First-principles data

HSE06 gives Ba on Hf's site next to Si on Hf's site in monoclinic HfO2 in P21/c (in its lowest form at each charge) (remark: not checked against measurements) a ΔE^f (q = -2, E<sub>F</sub> = E<sub>v</sub>, hydrostatic, ΔV/V<sub>0</sub> = -1.5%) of 221 meV, a ΔE^f (q = -2, E<sub>F</sub> = E<sub>v</sub>, hydrostatic, ΔV/V<sub>0</sub> = +1.5%) of -198 meV, a change in defect formation energy at -2% biaxial strain in the (001) plane for charge state -2, with the Fermi level at the VBM of 448 meV, a change in defect formation energy at +2% biaxial strain in the (001) plane for charge state -2, with the Fermi level at the VBM of -417 meV, a formation energy relative to the unstrained crystal at -1% strain under [100] uniaxial stress, charge -2, Fermi energy at the valence band edge of 152 meV and a formation energy relative to the unstrained crystal at +1% strain under [100] uniaxial stress, charge -2, Fermi energy at the valence band edge of -162 meV. HSE06 gives the silicon-nitrogen pair (Si<sub>C</sub>–N<sub>i</sub>) in 4H-silicon carbide in No. 186 (ground-state configuration in each charge state) (remark: the pair may not be bound; not checked against measurements) a ΔE^f (q = -1, E<sub>F</sub> = E<sub>v</sub>, hydrostatic, ΔV/V<sub>0</sub> = -1.5%) of 568 meV, a ΔE^f (q = -1, E<sub>F</sub> = E<sub>v</sub>, hydrostatic, ΔV/V<sub>0</sub> = +1.5%) of -554 meV, a change in defect formation energy at -2% biaxial strain in the (001) plane for charge state -1, with the Fermi level at the VBM of 1404 meV, a change in defect formation energy at +2% biaxial strain in the (001) plane for charge state -1, with the Fermi level at the VBM of -1547 meV, a strain-induced shift in formation energy for the lowest-energy defect orientation, uniaxial stress along [100], -1% strain, q = -1, E<sub>F</sub> = E<sub>VBM</sub> of 148 meV and a strain-induced shift in formation energy for the lowest-energy defect orientation, uniaxial stress along [100], +1% strain, q = -1, E<sub>F</sub> = E<sub>VBM</sub> of -411 meV.